Calculations on C16H22O14P4Pr2 in P-1 with HSE (remark: 4f levels left out) yield a calculated band gap of 4.70 eV.